First-principles data

Compound & System & Theory & Remark & Net spin on the atom (in its Voronoi cell) [electrons] \\
\hline
GaN (gallium mononitride) & pair made of a substitutional manganese impurity at the gallium site and a substitutional magnesium impurity at the gallium site, charge -1, spin 2, about Cs symmetry, nucleus: Mg with 4 N at 2.03 to 2.09 Å, part of the defect, 3.13 Å from the atom with the most spin & r2SCAN on HSE06 geometries & - & 0.002 \\
corundum (aluminum(III) oxide) & pair made of a substitutional silicon impurity at the aluminum site and a substitutional carbon impurity at the oxygen site, charge 0, spin 1/2, about C1 symmetry, nucleus: Si with 5 O at 1.79 to 1.99 Å and 1 C at 1.80 Å, part of the defect, 1.8 Å from the atom with the most spin & r2SCAN on HSE06 geometries & - & 0.009 \\
cubic yttrium sesquioxide & pair made of interstitial oxygen and hydrogen at an interstitial site, charge 0, spin 1/2, about C1 symmetry, nucleus: Y with 7 O at 2.25 to 2.47 Å, 2.47 Å from the atom with the most spin & DD-PBE0 on HSE06 geometries & this charge is never the stable one & 0.005 \\
GaP (gallium monophosphide) & pair made of a phosphorus vacancy defect and a substitutional magnesium impurity at the gallium site, charge -1, spin 1/2, about Cs symmetry, nucleus: Ga with 4 P at 2.35 to 2.36 Å, 3.95 Å from the atom with the most spin, mean of 2 alike & PBEsol on HSE06 geometries & - & 0.025 \\